First-principles data

Q: What does r2SCAN+rVV10 give for KHg5Br11 [C2/m]?
A: The 3p orbital population per K atom (occupied states) is 6.0, the VBM-referenced center of mass of the occupied K 3p partial DOS is -12.33 eV, the 5d orbital population per Hg atom (occupied states) is 9.9, the VBM-referenced center of mass of the occupied Hg 5d partial DOS is -5.65 eV, the 4p orbital population per Br atom (occupied states) is 5.5 and the VBM-referenced center of mass of the occupied Br 4p partial DOS is -1.45 eV.

Task: estimate the r²SCAN result for Bi2ScRhO6 [P21/c].
Answer: incompressibility 178 GPa

Task: estimate the r²SCAN result for Y4AgInO [Cmcm].
Answer: main component V_zz of the EFG tensor at Ag 20.1 ×10²¹ V/m², silver electric field gradient (EFG) asymmetry parameter 0.05, main component V_zz of the EFG tensor at In 1.86 ×10²¹ V/m², indium electric field gradient (EFG) asymmetry parameter 0.71, magnitude of e²qQ/h at the In site 34.7 MHz and highest nuclear quadrupole resonance frequency of indium 5.54 MHz

Q: What does r2SCAN+rVV10 give for HgTl2S [R3m]?
A: The DOS at E_F is 0.099 per eV per atom.